H₂SSr₂ (P3̄m1) by DFT-PBEsol → G_VRH 28.61 GPa, aggregate Young's modulus Y (VRH) 70.82 GPa, c11 79.53 GPa, c12 23.68 GPa, c13 29.24 GPa, c33 82.05 GPa
ordered PbSnSe₀.₅Te₁.₅ (R3̄m) by PET-OMat-S (machine-learned potential) → G_VRH 19.48 GPa, aggregate Young's modulus Y (VRH) 50.15 GPa, c11 64.90 GPa, c12 22.17 GPa, c13 31.98 GPa, c33 52.07 GPa
AsBa₉Bi₂O₃ (P3̄m1) by MACE-MPA-0 (machine-learned potential) → G_VRH 10.42 GPa, aggregate Young's modulus Y (VRH) 27.91 GPa, maximum zone-centre phonon frequency ω_max of the modelled cell 202.6 cm⁻¹, mixing energy relative to Ba₃BiO and Ba₃AsO in the Pm3̄m structure 0.421 meV per atom, ν_VRH 0.339, isotropic aggregate VP 2.714 km s⁻¹
aluminium sulphide (R3̄c) by DFT-HSE06 → G_VRH 59.35 GPa, aggregate Young's modulus Y (VRH) 150.9 GPa, c11 196.4 GPa, c12 76.38 GPa, c13 61.06 GPa, c33 201.1 GPa
ordered W₀.₄Mo₀.₆S₁.₈Se₀.₂ (Cm) by PET-OMat-S+D3(BJ) (machine-learned potential) → G_VRH 37.18 GPa, aggregate Young's modulus Y (VRH) 91.92 GPa, ν_VRH 0.236
Ge₂Hf₃Ni₄Si₂ (Immm) by PET-OMat-S (machine-learned potential) → G_VRH 88.73 GPa, aggregate Young's modulus Y (VRH) 225.1 GPa, maximum zone-centre phonon frequency ω_max of the modelled cell 395.7 cm⁻¹, ν_VRH 0.269, isotropic aggregate VP 5.261 km s⁻¹, isotropic aggregate VS 2.960 km s⁻¹
Sc3CuAg2Se6 (P-31m) by MACE-MPA-0 (machine-learned potential) → G_VRH 14.85 GPa, aggregate Young's modulus Y (VRH) 41.49 GPa, maximum zone-centre phonon frequency ω_max of the modelled cell 234.4 cm⁻¹, ν_VRH 0.397, isotropic aggregate VP 3.883 km s⁻¹, isotropic aggregate VS 1.603 km s⁻¹
Bi₂SeTe₂ (C2/m) by GFN1-xTB (tight binding) → G_VRH 16.41 GPa, aggregate Young's modulus Y (VRH) 45.17 GPa, ν_VRH 0.376
CuIn2Sb2 (P21/c) by PET-OMAD-S (machine-learned potential) → G_VRH 17.51 GPa, aggregate Young's modulus Y (VRH) 47.37 GPa, ν_VRH 0.353, isotropic aggregate VP 3.183 km s⁻¹, isotropic aggregate VS 1.518 km s⁻¹, elastic-constant Debye temperature TD 177.6 K
Cs2Rb2Ag2PAs (Pm) by MACE-MPA-0 (machine-learned potential) → G_VRH 7.71 GPa, aggregate Young's modulus Y (VRH) 20.24 GPa, maximum zone-centre phonon frequency ω_max of the modelled cell 279.9 cm⁻¹, mixing energy relative to Cs₄Ag₂PAs and Rb₄Ag₂PAs in the Amm2 structure 1.892 meV per atom, ν_VRH 0.312, isotropic aggregate VP 2.495 km s⁻¹
BiI₆NaTl₂ (R3) by DFT-PBEsol → G_VRH 3.01 GPa, aggregate Young's modulus Y (VRH) 8.42 GPa, c11 20.44 GPa, c12 15.83 GPa
BaPd₂Sr₂ (Cmc2₁) by PET-MAD-S 1.6 (machine-learned potential) → G_VRH 10.62 GPa, aggregate Young's modulus Y (VRH) 27.85 GPa, ν_VRH 0.312, isotropic aggregate VP 2.760 km s⁻¹, isotropic aggregate VS 1.444 km s⁻¹, elastic-constant Debye temperature TD 148.1 K
O₄TiV (Pmc2₁) by SevenNet-0 (machine-learned potential) → G_VRH 19.15 GPa, aggregate Young's modulus Y (VRH) 52.41 GPa, ν_VRH 0.368, isotropic aggregate VP 5.868 km s⁻¹, isotropic aggregate VS 2.681 km s⁻¹, elastic-constant Debye temperature TD 350.5 K
InPd₂Sr (P6₃/mmc) by PET-OMat-S (machine-learned potential) → G_VRH 23.14 GPa, aggregate Young's modulus Y (VRH) 58.85 GPa, c11 106.8 GPa, c12 52.69 GPa, c13 16.29 GPa, c33 48.70 GPa
CoMnRhSi (F4̄3m) by MACE-MPA-0 (machine-learned potential) → G_VRH 69.15 GPa, aggregate Young's modulus Y (VRH) 186.6 GPa, c11 256.9 GPa, c12 181.2 GPa, c44 103.5 GPa, ν_VRH 0.349
P₄Pd₂Sr (I4/mmm) by MACE-MPA-0 (machine-learned potential) → G_VRH 19.50 GPa, aggregate Young's modulus Y (VRH) 54.01 GPa, c11 131.5 GPa, c12 71.64 GPa, c13 60.42 GPa, c33 83.23 GPa
CdPbS2 (C2/m) by PET-OMat-S (machine-learned potential) → G_VRH 24.11 GPa, aggregate Young's modulus Y (VRH) 63.52 GPa, ν_VRH 0.318, isotropic aggregate VP 3.684 km s⁻¹, isotropic aggregate VS 1.905 km s⁻¹, elastic-constant Debye temperature TD 220.2 K
CoFeNi₄ (Pmm2) by PET-OMat-S (machine-learned potential) → G_VRH 90.76 GPa, aggregate Young's modulus Y (VRH) 234.0 GPa, ν_VRH 0.289, isotropic aggregate VP 5.880 km s⁻¹, isotropic aggregate VS 3.203 km s⁻¹, elastic-constant Debye temperature TD 479.2 K
ordered Hf₀.₅Ti₁.₅V₃Mo₂ (Cm) by PET-MAD-S 1.6 (machine-learned potential) → G_VRH 30.32 GPa, aggregate Young's modulus Y (VRH) 85.18 GPa, maximum zone-centre phonon frequency ω_max of the modelled cell 267.3 cm⁻¹, mixing energy relative to Ti₂V₃Mo₂ and Hf₂V₃Mo₂ in the R3̄m structure 3.287 meV per atom, ν_VRH 0.405, isotropic aggregate VP 4.919 km s⁻¹
CoHfPt₂ (I4/mmm) by PET-OMat-S (machine-learned potential) → G_VRH 82.66 GPa, aggregate Young's modulus Y (VRH) 218.2 GPa, c11 256.0 GPa, c12 180.4 GPa, c13 158.4 GPa, c33 313.3 GPa
Ag₃Al₄ (R3̄m) by EAM (force field) (remark: doubtful: it relaxed to a cell whose proportions differ from the given one's by over 8%) → G_VRH 29.67 GPa, aggregate Young's modulus Y (VRH) 80.85 GPa, c11 143.2 GPa, c12 79.18 GPa, c13 72.17 GPa, c33 147.7 GPa
AlCuNi₂ (Pmmm) by PET-OMat-S (machine-learned potential) → G_VRH 72.52 GPa, aggregate Young's modulus Y (VRH) 190.1 GPa, ν_VRH 0.311, isotropic aggregate VP 5.948 km s⁻¹, isotropic aggregate VS 3.117 km s⁻¹, elastic-constant Debye temperature TD 459.0 K
CaCu3SiGe3O12 (R-3) by B3LYP → G_VRH 141.6 GPa, aggregate Young's modulus Y (VRH) 351.7 GPa, maximum site-projected spin moment 0.724 μB, mixing energy relative to CaCu₃Ge₄O₁₂ and CaCu₃Si₄O₁₂ in the Im3̄ structure 6.198 meV per atom, ν_VRH 0.242, isotropic aggregate VP 8.375 km s⁻¹
O₆PbRu₂ (P3̄1m) by DFT-PBEsol → G_VRH 43.35 GPa, aggregate Young's modulus Y (VRH) 113.0 GPa, c11 225.3 GPa, c12 126.7 GPa, c13 60.53 GPa, c33 81.12 GPa